DFT results

BeHgS2 in R3m | DFT (PBEsol) (remark: doubtful) | static dielectric constant ε<sub>0</sub> 14
SrIrCuZn in #160, under uniaxial strain of -0.5% in the [1-100] direction | PET-MAD-S 1.6 (machine-learned potential) | lowest zone-center optical phonon frequency (negative if imaginary) 64.82 cm-1
orthorhombic Y2RhAgAl4 in Amm2 | PET-OMAD-S (machine-learned potential) | formation energy from the elements -0.6 eV atom⁻¹
Ni3ZnC in Pm-3m | hybrid DFT (HSE06) | calculated VBM–CBM gap 0.0 eV
diphosphorus triselenide in #164 | HSE06+D3(BJ) | calculated VBM–CBM gap 0.5 eV
CaRhP in #194 | DFT (PBEsol) | density of electronic states g(E) within roughly 0.2 eV on either side of the Fermi level 0.650 states/eV per atom | modulus of rigidity (Hill average) 32.96 GPa | isotropic Young's modulus in the Voigt–Reuss–Hill (VRH) scheme 88.96 GPa | elastic tensor component C<sub>11</sub> 199.5 GPa | elastic tensor component C<sub>12</sub> 145.2 GPa | elastic tensor component C<sub>13</sub> 52.28 GPa
Hf<sub>2</sub>TiS<sub>6</sub> in #164 | HSE06+D3(BJ) | average volume per atom 20 Å^3/atom
MgCd<sub>2</sub>HgTe<sub>4</sub> in #121 | DFT (r2SCAN) | lattice parameter along the a axis 6.531 angstrom | c-axis lattice parameter 13.10 angstrom | mass density 5.706 g/cm^3 | mean nearest-neighbor separation 2.814 angstrom
AgCu<sub>2</sub>Pt in #119 | EAM (force field) | lowest zone-center optical phonon frequency (negative if imaginary) 130.3 cm-1
Ba<sub>2</sub>GeTe<sub>4</sub> in #11 | DFT (PBEsol) | calculated VBM–CBM gap 0.3 eV
CuAgGa<sub>4</sub>As<sub>2</sub>S<sub>4</sub> in #21 | HISS | calculated VBM–CBM gap 1.6 eV
Mo3S3Se2Te in P3m1 | rVV10 | average volume per atom 21 Å^3/atom
Ba<sub>3</sub>W<sub>2</sub>N<sub>6</sub> in #139 | hybrid DFT (HSE06) | formation energy from the elements -0.7 eV atom⁻¹
MgAgGaTe<sub>3</sub> in #8 | hybrid DFT (HSE06) | calculated VBM–CBM gap 1.0 eV
Ge2STe3 in Cm, -0.8% biaxial strain in the (001) plane | r²SCAN+D3(BJ) | lowest zone-center optical phonon frequency (negative if imaginary) 49.40 cm-1
Ba3Mg3Sb2AsH3 in R3 | DFT (r2SCAN) | hole effective mass m<sub>h</sub>* harmonically averaged over directions 0.619 m_0
Ti<sub>2</sub>MoSn in #123 | DFT (r2SCAN) | resistivity ρ at 300 K 34 μΩ-cm
V<sub>3</sub>WSi<sub>2</sub>C<sub>2</sub> in #156 | optB88-vdW (remark: doubtful: it includes the strain energy of another functional's geometry) | formation energy from the elements -0.4 eV atom⁻¹
Zn<sub>5</sub>In<sub>2</sub>S<sub>8</sub> in #119 | DFT (PBEsol) | elastic tensor component C<sub>13</sub> 47.09 GPa | elastic tensor component C<sub>33</sub> 81.11 GPa | elastic tensor component C<sub>44</sub> 38.45 GPa | Voigt-Reuss-Hill Poisson ratio ν<sub>VRH</sub> 0.296 | speed of sound (longitudinal, polycrystalline) 4.716 km/s | isotropic aggregate V<sub>S</sub> 2.540 km/s
YAg<sub>2</sub>Zn<sub>2</sub> in #139 | DFT (r2SCAN) | lowest zone-center optical phonon frequency (negative if imaginary) 94.27 cm-1
Cu<sub>4</sub>Zr<sub>2</sub>Se<sub>3</sub>S<sub>3</sub> in #8 | r²SCAN+D3(BJ) | average volume per atom 20 Å^3/atom
W<sub>2</sub>SeS<sub>2</sub>Te in #1 | DFT-LDA | calculated VBM–CBM gap 0.8 eV
Sc<sub>2</sub>AlGaN<sub>4</sub> in #12, under biaxial strain of -1.2% in the (001) plane | DFT (PBEsol) | strain energy per atom 3.777 meV/atom | avg. in-plane stress (+ = tension) -5.192 GPa
NbAg<sub>2</sub> in #191, pressurized to 12 GPa | rSCAN | density of electronic states g(E) within roughly 0.2 eV on either side of the Fermi level 0.268 states/eV per atom | average Fermi velocity 5.796 10⁵ m/s